DFT-PBEsol predicts that ordered Cs₀.₇₅Rb₀.₂₅Cl (Im-3m) has a cell parameter a of 8.070 Å, a ρ_calc of 3.956 g/cm^3 and an avg. NN distance rNN of 3.494 Å.

DFT-r2SCAN predicts that HfV₈Mo₂W (P3m1) (external pressure of 5 GPa) has a cell parameter a of 4.973 Å, a c of 8.008 Å, a ρ_calc of 9.313 g/cm^3, an avg. NN distance rNN of 2.586 Å, a shortest V–neighbor distance in the first coordination shell of 2.434 Å and a maximum first-shell bond length around vanadium of 2.929 Å.

DFT-PBEsol predicts that Heusler Co₂MnGa (Fm-3m) has a cell parameter a of 5.636 Å, a ρ_calc of 8.997 g/cm^3, an avg. NN distance rNN of 2.441 Å, a shortest Mn–neighbor distance in the first coordination shell of 2.441 Å and a maximum first-shell bond length around manganese of 2.441 Å. In the lab, it shows a = 5.767 Å (Heusler).

DFT-r2SCAN gives ordered In₀.₆Ga₀.₄As₀.₆Sb₀.₄ (Imm2) (uniaxially strained by -1.5% along [010]) a cell parameter a of 4.325 Å, a b-axis lattice constant of 4.274 Å, a c of 30.78 Å, a ρ_calc of 5.558 g/cm^3, an avg. NN distance rNN of 2.608 Å and a shortest Ga–neighbor distance in the first coordination shell of 2.513 Å.